Relaxed structures from a DFT study of the aqueous cleavage of the Si-Cl bond of Si(OSiH3)(OH)2-Cl (a cluster model of SiO2 with leftover Cl) by HF; 3 further explicit waters

They can include metastable forms and fragments. Learned potentials proposed many of the starting structures.

The reactants' complex (1 Cl, 1 F, 12 H, 6 O and 2 Si atoms, singlet), relaxed in B3LYP-D4 in a continuum of water:
22
pbc="F F F"
O 1.124 0.322 1.324
Si -0.424 -0.128 1.178
O -0.937 -0.2 -0.363
O -1.324 0.878 2.056
Si -1.802 1.523 3.499
Cl -0.7 -2.044 1.924
F 2.912 -0.876 -0.192
O -0.281 -2.465 -1.903
O 1.853 -0.884 -2.307
O 0.292 1.382 -2.162
H 0.696 2.193 -1.811
H -0.546 0.442 -1.016
H -2.993 2.362 3.242
H -2.137 0.429 4.44
H -0.705 2.349 4.056
H -0.866 -2.593 -2.667
H 1.11 -1.548 -2.248
H -0.71 -1.766 -1.364
H 2.445 -0.892 -1.171
H 1.388 -0.014 -2.364
H -0.218 1.663 -2.939
H 1.823 -0.133 0.787
